DFT results

| formula | symmetry | system | theory | remark | result | measured |
|---|---|---|---|---|---|---|
| Ir2Si | Pnma | (010) surface | LDA | - | E$_{surf}$ 2.68 J/m^2 | - |
| Li$_2$ZnGe | F$\bar{4}$3m, no. 216 | - | r²SCAN+rVV10 | - | density ρ 4.50 g cm⁻³; ΔE vs. competing phases 17 meV per atom; atomization energy per atom 2.60 eV per atom | Li2ZnGe (low-temperature β, Li2ZnSi type, P-3m1): density 3.77 g/cm³ (X-ray density, X-ray diffraction) |
| CaZnGa$_2$Ge | I$\bar{4}$m2, no. 119 | - | r²SCAN+rVV10 | - | formation energy from the elements -0.34 eV per atom | - |
| Sc$_2$Se$_5$O$_{13}$ | P$\bar{1}$, no. 2 | - | r²SCAN+rVV10 | - | total magnetic moment per atom 0.00 μB per atom | - |
| Nd4Ga2O9 | P21/c | - | r²SCAN | - | volume 15.6 Å^3/atom | - |
| Hg$_8$Zn$_3$ReTe$_{12}$ | P1, no. 1 | - | r²SCAN+rVV10 | the magnetic order is undecided | largest atomic magnetic moment 0.21 μB; volume magnetization μ$_{0M}$ 0.00 T; absolute spin polarisation at the Fermi level 0.00 %; magnetic energy difference ΔE = E$_{other}$ − E$_{FM}$ (lowest-energy other order) -2 meV per magnetic atom | - |
| Hf$_6$N$_5$ | C2/m, no. 12 | - | r²SCAN | - | degree of elongation of the equilibrium particle shape 1.02; flatness of the equilibrium crystal shape 1.01; percentage area of the main crystallographic form in the equilibrium habit 66 %; weighted surface energy of the Wulff shape 1.685 J/m^2; formation energy of a 5-nanometer particle -1.577 eV per atom; Wulff shape sphericity Ψ 0.82 | - |
| MgSiAsP | I2$_1$2$_1$2$_1$, no. 24 | $\mathrm{H_{i}}$ | r²SCAN, against HSE06's band edges | - | depth of the donor charge transition level from the CBM 0.57 eV; ionisation energy of the defect's deepest level with respect to the closer band edge 0.57 eV; energy of the defect's acceptor level (E$_{VBM}$ = 0) 1.32 eV; E$_f$(H_i⁺, E$_F$ = E$_{VBM}$) 0.42 eV | - |